Simulation summary

formula & space group & system & functional & remark & result \\
\hline
[Te(C$_{2}$HO$_{4}$)(OH)$_{3}$] (solvent: water) & - & seesaw, singlet, ligand bound by 1 carboxyl O, protonated at carboxyl O; ligand, in any protonation state: oxalate & B3LYP-D4/C-PCM with no outer waters & - & maximum harmonic frequency ω$_{max}$ 3715 cm^-1 \\
otherwise H-covered Si(111) & - & band of the twist of SiH2 bonded to two Si (mixed with the rock of SiH3 bonded to Si; one mode per cell) at the reacting site after the step Si2H6(g) → Si2H5* + H* (at two neighbouring top atoms (bare Si and bare Si)), 1.2 nm² cell & rev-vdW-DF2 & the product may have lower forms & harmonic normal-mode frequency 666 cm^-1 \\
the reaction Cu(dmap)2* + H* → Cu(dmap)* + Hdmap* on Al/Cu-terminated θ-CuAl2(101) & - & Hdmap: 1-dimethylamino-2-propanol, dmap: 1-dimethylamino-2-propoxide & rev-vdW-DF2 & this method puts whole depositions too far uphill; a bond is so stretched that an adsorbate may be little more than its pieces & ΔE of reaction with adsorbates at infinite separation -0.53 eV \\
perovskite (SrHfO$_{3}$)_8 containing 1 substitutional Ge at Hf positions & - & unstressed P$\bar{1}$ cell, pseudocubic setting a ≤ b ≤ c, monodomain, constant strain, 0 K & PBEsol & the same calculation in r2SCAN+rVV10 missed its lab check; functionals give different space groups & lowest principal static dielectric constant 28.2; second-largest principal static dielectric constant 28.4; largest principal zero-frequency dielectric constant 42.1 \\
amorphous ternary oxide containing gallium and zinc in a mole ratio of 5 to 1 & - & Zn atom (bonded to 4 O; 3.07 Å from the defect) at interstitial H (charge +1; as a hydroxyl; nearest metals Ga at 2.4 Å, Ga at 2.4 Å, Ga at 2.5 Å, Ga at 2.9 Å and Zn at 3.1 Å) & r2SCAN & such values missed their lab check; a learned potential made the glass & ⁶⁷Zn C_Q -16.1 MHz; η$_{Q}$ 0.39 \\
c-BN & - & Cr atom occupying a B lattice site ($\mathrm{Cr_{B}}$), charge 0, spin 3/2, about C2v symmetry, nucleus: B with 4 N at 1.53 to 1.59 Å, 2.55 Å from the atom with the most spin, mean of 4 alike & HSE06 & in a test radical the isotropic part was over 25% off the all-electron value & A(¹¹B) principal value (smallest in magnitude) 2.38 MHz; intermediate-magnitude principal value of A(¹¹B) 2.56 MHz; largest-magnitude principal value of the ¹¹B hyperfine tensor 6.94 MHz; core-polarization contribution to the ¹¹B isotropic hyperfine coupling constant -0.23 MHz \\
wurtzite GaN & P6$_{3}$mc & N-site vacancy adjacent to a Cd atom occupying a Ga lattice site ($\mathrm{V_{N}}$–$\mathrm{Cd_{Ga}}$), charge +1, spin 1/2, about Cs symmetry, nucleus: Ga with 3 N at 1.89 Å, 3.24 Å from the atom with the most spin & PBEsol on HSE06 geometries & this charge is never the stable one; the isotropic part lacks core polarization & A$_{iso}$(⁶⁹Ga) 4.22 MHz; dipolar hyperfine coupling T(⁶⁹Ga) (A∥ = A$_{iso}$ + 2T) 18.9 MHz \\
clean NiO(100) slab & - & reaction NiCl2(TMEDA)* + 2 H* (on O) → Ni vacancy holding 2 H + NiCl2(TMEDA)(g) (TMEDA = tetramethylethylenediamine) at a top Ni atom (originally bonded to 5 O), 1.38 nm² surface cell & HSE06-D3(BJ)//r²SCAN+rVV10 & not checked against measurements & energy change on desorption of the etch product 2.22 eV \\
Si$_{2}$Cl$_{6}$ on the N(CH$_{3}$)$_{2}$-modified TaSi$_{2}$(10$\bar{1}$2) slab (silicon termination, initial N(CH$_{3}$)$_{2}$ surface density 2.6 per nm²) & - & surface cell area 1.53 nm² & rev-vdW-DF2 & - & net QTAIM charge on the adsorbate -0.07 e; work function change upon adsorption, ΔΦ 0.15 eV; highest adsorbate normal-mode frequency (harmonic approximation) 591 cm^-1 \\
reduced-density amorphous InGaZnO$_{4}$ (ρ = 5.24 g cm⁻³) & - & O atom (bonded to 1 In, 1 Ga and 1 Zn; 3.71 Å from the defect) at an O vacancy with one H 2.3 Å away (charge +1; as H on metal; the missing O was bonded to 1 In, 1 Ga and 1 Zn; the metals nearest to the vacant site are In at 2.1 Å, Zn at 2.4 Å, Ga at 3.3 Å, In at 3.5 Å and Zn at 3.7 Å) & r2SCAN & such values missed their lab check; a learned potential made the glass; includes a lasting rearrangement of the glass & NQCC C_Q for ¹⁷O 5.70 MHz; η$_{Q}$ 0.22 \\
N-vacancy–H complex near the interface of h-BN on a single WSe$_{2}$ layer & - & 1.9 Å into the h-BN from interface 1 & HISS & one site in one model; a metastable level in HSE06; includes a wider rearrangement of the stack; its depth differs with its charge; the same calculation in HSE06 missed its lab check & energy separation from the monolayer WSe$_{2}$ VBM up to the (+2/+1) transition level 0.24 eV \\
rs-ZnO with 8.33% Al and 4.17% charge-compensating vacancies on the cation sites & - & fully relaxed Zn$_{42}$Al$_{4}$O$_{48}$ supercell, one special quasi-random structure & LDA & - & cell parameter a 4.190 Å \\
aqueous cleavage of the Si-O bond of SiF-O at a corner of the prism Si6O9, on the edge between its two triangles, whose other corners bear H (a cluster model of SiO2) by acid hydrolysis with H3O⁺ & - & 3 extra explicit H2O, [etchant] = 1 M, associative pathway & ωB97M-V/SMD//B3LYP-D4 & this method missed its lab check; probably too high, as the hydronium must stay beside the bond & relative electronic energy of intermediate 3 (adduct, separated reactants as zero) 19.1 kJ mol⁻¹; product complex (PC) electronic energy relative to infinitely separated reactants -28.2 kJ mol⁻¹ \\
Ru2Al3 & I4/mmm & interstitial He, most stable site, He next to 2 Ru, He taken from He gas & r2SCAN & not checked against measurements & energy of solution ΔE$_{sol}$ (ZPE not included) 4.30 eV; solution energy E$_{sol}$ including zero-point energy 4.40 eV \\
amorphous In-Ga-Zn-O (In:Ga:Zn = 1:3:6) & - & O atom (bonded to 1 In, 1 Ga and 1 Zn; 2.90 Å from the defect) at an O vacancy holding one H (charge -1; as H on metal; the missing O was bonded to 1 In, 1 Ga and 2 Zn; nearest metals Zn at 1.9 Å, Zn at 2.0 Å, Ga at 2.0 Å, In at 2.2 Å and Zn at 2.8 Å) & HSE06 on r²SCAN geometries & such values missed their lab check; a learned potential made the glass; it may ionize in a larger cell; metals trap two of the electrons, and in HSE06 such forms are almost never as stable as charge +1 & NQCC C_Q for ¹⁷O 5.08 MHz \\
Ir(acac)3 on the Al-covered Ir(211) surface (Al coverage 4.4 nm⁻²) & - & 1.82 nm² cell, acac: acetylacetonate & rev-vdW-DF2 & - & net QTAIM charge on the adsorbate -1.49 e; work function change upon adsorption, ΔΦ -1.10 eV; highest adsorbate normal-mode frequency (harmonic approximation) 3110 cm^-1 \\